Computed values

orthorhombic WIr₃(100) surface (Pmmn), 8.7 Å thick layer; DFT (r2SCAN); workfunction 5.35 eV
orthorhombic Cd₂ZnSe₃(010) surface (Imm2), 12.6 Å thick layer; Stillinger-Weber (force field); surface formation energy 0.81 J m⁻²
tetragonal Ca₂AgZn₄Ge₃ (P4̄m2); optB88-vdW; electronic density of states near the Fermi level (within about 0.4 eV) 0.263 states/eV per atom
triclinic Rb₅Co₂O₄ (P1̄), iron at the cobalt position (Fe(Co)) (3-fold site), site fraction 1/8; r²SCAN0 (remark: doubtful); calculated largest gap near EF 3.311 eV